Calculations on the 12 O atoms (those within 4 Å of the defect) at interstitial H (charge -1; as H on metal; nearest metals Zn at 1.7 Å, In at 2.0 Å, Ga at 2.4 Å, Zn at 3.0 Å and Ga at 3.1 Å) in amorphous InGaZnO4 (cooled at 3 K/ps) with r2SCAN (remark: not checked against measurements; a learned potential made the glass; usually not the lowest form at this charge; without the cell's charged background, about 0.2 eV higher per unit of positive charge) yield a mean initial-state ΔEB(O 1s) relative to the same atoms with no defect of -0.27 eV.